Computed values

PBE predicts that InI2 (No. 80) has a formation energy of -0.52 eV/atom.
r2SCAN predicts that Cs3CoS3 (C2/m) has a computed band gap of 0.83 eV.